Simulation summary

AlBP2 (space group P3m1), -2% biaxial strain in the (0001) plane by r²SCAN → strain normal to the (0001) plane 0.582 %
GaBNP (space group P6̄m2), -2.4% equibiaxial strain in (0001) by PBE+D3(BJ) → strain normal to the (0001) plane -0.057 %
IrRhCo₈ (space group P3m1), +1.5% equibiaxial strain in (0001) by GGA-PBE → strain normal to the (0001) plane -0.887 %
MgZnO₂ (space group P3m1), +2.4% equibiaxial strain in (0001) by GGA-PBE → strain normal to the (0001) plane -2.794 %
3R-WS₂ (space group R3m), -0.75% equibiaxial strain in (0001) by PBE+D3(BJ) → strain normal to the (0001) plane 0.382 %
KGdSeTe (space group R3m), +1.5% equibiaxial strain in (0001) by GGA-PBE → strain normal to the (0001) plane -1.087 %
ZrWSn₂S₄ (space group P6̄m2), +0.75% equibiaxial strain in (0001) by rev-vdW-DF2 → strain normal to the (0001) plane -0.344 %
MgSc₂C₂ (space group P6̄m2), +1% equibiaxial strain in (0001) by GGA-PBE → strain normal to the (0001) plane -0.239 %
ZrSnS3Te (space group P3m1), -1.5% biaxial strain in the (0001) plane by PBE+D3(BJ) → strain normal to the (0001) plane 1.145 %
AlInN₂ (space group R3m), +2% equibiaxial strain in (0001) by GGA-PBEsol → strain normal to the (0001) plane -1.014 %
Ta₂Nb₃N₅ (space group P6̄m2), -1.5% equibiaxial strain in (0001) by GGA-PBE → strain normal to the (0001) plane 0.547 %
CuGaO₂ (space group R3m), +3% equibiaxial strain in (0001) by GGA-PBEsol → strain normal to the (0001) plane -3.201 %
CuPt-ordered InGaAs₂, -0.5% equibiaxial strain in (0001) by GGA-PBEsol → strain normal to the (0001) plane 0.292 %
WMoN₂ (space group P3̄m1), +1% equibiaxial strain in (0001) by GGA-PBE → strain normal to the (0001) plane -0.626 %
Ge₃Ga₂Te₆ (space group R3m), +3% equibiaxial strain in (0001) by rev-vdW-DF2 → strain normal to the (0001) plane -3.377 %
Janus SnSSe (space group P3m1), -1.5% equibiaxial strain in (0001) by PBE+D3(BJ) → strain normal to the (0001) plane 1.370 %
Li2TaNbO6 (space group R3), +1.5% biaxial strain in the (0001) plane by GGA-PBE → strain normal to the (0001) plane -0.814 %
Ga2AlN3 (space group P3m1), -0.5% biaxial strain in the (0001) plane by GGA-PBEsol → strain normal to the (0001) plane 0.252 %
CuPt-ordered Ga2AsSb (space group R3m), -1.5% biaxial strain in the (0001) plane by r²SCAN → strain normal to the (0001) plane 0.689 %
PdAu₃Sn (space group P3m1), -2.25% equibiaxial strain in (0001) by r²SCAN → strain normal to the (0001) plane 3.205 %
CuCrS₂ (space group R3m), +1% equibiaxial strain in (0001) by r²SCAN → strain normal to the (0001) plane -0.627 %
LuNiFeO4 (space group R3m), +2.4% biaxial strain in the (0001) plane by GGA-PBE → strain normal to the (0001) plane -2.508 %
Ni₄AuCuSn₂ (space group R3̄m), +1.5% equibiaxial strain in (0001) by GGA-PBEsol → strain normal to the (0001) plane -1.125 %
CoZnOS (space group P3m1), +2.4% equibiaxial strain in (0001) by GGA-PBEsol → strain normal to the (0001) plane -1.758 %